## HfZrCo2Sb2 (Pm)
HSE06 results
calculated direct gap E_g^dir: 1.51 eV
calculated energy gap including spin-orbit interaction: 1.51 eV
calculated SOC-corrected minimum direct gap: 1.51 eV